Formula & System & Theory & Remark & Result \\
\hline
dissociation of adsorbed HCOOH into adsorbed COOH and H on N(CH$_3$)$_2$-precovered Mo(110) (4.5 N(CH$_3$)$_2$ per nm²) & cell cross-section 1.12 nm^2 & RPBE//rev-vdW-DF2 & the layer rearranges into a higher form than its reference, and a lower one may exist & E$_a$,rev (from separately adsorbed products) 0.92 eV; change in transition-state energy from the clean surface, with both energies relative to the gas 1.06 eV \\
N(CH$_3$)$_2$(ads) → CH$_3$NCH$_2$(ads) + H(ads) on Al$_3$Ta(110) (Al termination, Al precoverage 17.2 nm⁻²) & cell cross-section 1.4 nm^2 & optB88-vdW//rev-vdW-DF2 & the same calculation in rev-vdW-DF2 missed its lab check on clean surfaces' barriers; the surface itself rearranges; the barrier may be too high, as the path starts above the reactants' lowest state; the saddle has no imaginary mode on a rigid slab & E$_a$,rev (from separately adsorbed products) 1.02 eV \\
the reaction SiH4* + Cl* → SiH3* + HCl* on Si-terminated CoSi2(111) precovered with 9.9 Cl per nm² & 1.12 nm² cell & optB88-vdW//rev-vdW-DF2 & the same calculation in rev-vdW-DF2 missed its lab check on clean surfaces' barriers; the surface itself rearranges; the layer rearranges into a lower form than its reference; an adsorbed state may be short-lived; the layer has a lower arrangement that the search missed; the barrier may be too high, as the path starts above the reactants' lowest state; the layer rearranges into a higher form than its reference, and a lower one may exist; may include a further rebuilding of the surface & E$_a$,rev (from separately adsorbed products) 1.76 eV \\
SiH$_2$I$_2$* → SiH$_2$I* + I* on C54-TiSi$_2$(111), Si-terminated, 5.9 I nm⁻² precoverage & cell cross-section 1.36 nm^2 & RPBE//rev-vdW-DF2 & the surface itself rearranges; the layer has a lower arrangement that the search missed & E$_a$,rev (from separately adsorbed products) 1.21 eV \\
SiH$_2$I$_2$(ads) → SiH$_2$I(ads) + I(ads) on Mo$_3$Si(110) (Si termination, Si precoverage 8.9 nm⁻²) & cell cross-section 1.35 nm^2 & RPBE//rev-vdW-DF2 & DFT didn't follow the whole path & E$_a$,rev (from separately adsorbed products) 1.44 eV; transition-state level on the energy profile, with the gas-phase reactant as zero 0.87 eV \\
reaction Al(N(CH3)2)* → Al* + N(CH3)2* on Al/Rh-terminated RhAl(110) precovered with 4.0 Cl per nm² & cell cross-section 1.01 nm^2 & rev-vdW-DF2 & this method missed its lab check on clean surfaces' barriers; the layer rearranges into a higher form than its reference, and a lower one may exist; an adsorbed state may be short-lived; the barrier may be too high, as the path starts above the reactants' lowest state & E$_a$,rev (from separately adsorbed products) 0.31 eV \\
AlH(CH$_3$)$_2$* → AlH(CH$_3$)* + CH$_3$* on RuAl(100) with Al termination and a CO precoverage of 11.2 per nm² & cell cross-section 1.07 nm^2 & rev-vdW-DF2 & this method missed its lab check on clean surfaces' barriers; the layer rearranges into a higher form than its reference, and a lower one may exist; an adsorbed state may be short-lived; the barrier may be too low, as DFT didn't follow the whole path & E$_a$,rev (from separately adsorbed products) 1.21 eV \\
the reaction SiH3Cl* → SiH2Cl* + H* on Ru/Si-terminated CsCl-type RuSi(110) precovered with 6.2 CO per nm² & 0.97 nm² cell & rev-vdW-DF2 & this method missed its lab check on clean surfaces' barriers & E$_a$,rev (from separately adsorbed products) 0.95 eV; transition-state level on the energy profile, with the gas-phase reactant as zero -0.41 eV; change in transition-state energy from the clean surface, with both energies relative to the gas 0.95 eV \\
the reaction CH3CH2I* → CH2CH2I* + H* on Ru(0001) precovered with 2.9 CH2CHCH2 per nm² & 1.02 nm² cell & optB88-vdW//rev-vdW-DF2 & the same calculation in rev-vdW-DF2 missed its lab check on clean surfaces' barriers; an adsorbed state may be short-lived & E$_a$,rev (from separately adsorbed products) 0.44 eV \\
reaction RhCp(CO)2* → Rh(cyclo[CCHCHCHCH])(CO)2* + H* on Rh(111) precovered with 5.7 CO per nm² & cell cross-section 1.57 nm^2 & RPBE//rev-vdW-DF2 & a ligand is bound by another atom than usual; an adsorbate's ring lies on the surface, and has nearly left its metal; the barrier may be too high, as the path starts above the reactants' lowest state & E$_a$,rev (from separately adsorbed products) 1.15 eV \\
Si$_3$H$_8$* + F* ⟶ SiH$_3$SiH$_2$SiH$_2$* + HF* over the Si-terminated tetragonal-phase MoSi$_2$(112) slab precovered with 14.5 F atoms per nm² & cell cross-section 1.24 nm^2 & rev-vdW-DF2 & this method missed its lab check on clean surfaces' barriers; the surface itself rearranges; an adsorbed state may be short-lived; the layer rearranges into a higher form than its reference, and a lower one may exist; the layer has a lower arrangement that the search missed; the barrier may be far too high, as the path may not begin at the reactant's lowest pose; may include a further rebuilding of the surface & E$_a$,rev (from separately adsorbed products) 2.10 eV \\
reaction Si2H6* → 2 SiH3* on Co/Si-terminated CoSi(100) precovered with 3.2 Me-amd per nm² & 1.56 nm² cell, Me-amd: N,N'-dimethylacetamidinate & r2SCAN+rVV10//rev-vdW-DF2 & the same calculation in rev-vdW-DF2 missed its lab check on clean surfaces' barriers; the layer has a lower arrangement that the search missed; the saddle has no imaginary mode on a rigid slab; the slab's lower magnetic state isn't used & E$_a$,rev (from separately adsorbed products) 1.03 eV; transition-state level on the energy profile, with the gas-phase reactant as zero -0.98 eV \\
the reaction Al(CH3)3* → Al(CH3)2* + CH3* on Al/Ni-terminated NiAl(110) precovered with 3.2 PF3 per nm² & 0.94 nm² cell & rev-vdW-DF2 & this method missed its lab check on clean surfaces' barriers & E$_a$,rev (from separately adsorbed products) 0.52 eV; transition-state level on the energy profile, with the gas-phase reactant as zero -0.40 eV; change in transition-state energy from the clean surface, with both energies relative to the gas 0.38 eV \\
decomposition of H$_2$O* to OH* + H* over Ir(111) in the presence of coadsorbed cyclopentadienyl (Cp) at 1.9 nm⁻² & cell cross-section 1.61 nm^2 & RPBE//rev-vdW-DF2 & the layer has a lower arrangement that the search missed; counts from the reactant's rearranged layer; the top may be too high, as its layer is in a higher form than the reactant's & E$_a$,rev (from separately adsorbed products) 0.54 eV; transition-state level on the energy profile, with the gas-phase reactant as zero 0.79 eV \\
surface reaction Si$_3$H$_8$* → SiH$_3$SiH$_2$SiH$_2$* + H* over NiSi(111) (Ni/Si termination) at an acac coverage of 1.9 per nm² & 1.54 nm² cell, acac: acetylacetonate & optB88-vdW//rev-vdW-DF2 & the same calculation in rev-vdW-DF2 missed its lab check on clean surfaces' barriers & E$_a$,rev (from separately adsorbed products) 1.43 eV; transition-state level on the energy profile, with the gas-phase reactant as zero -0.28 eV \\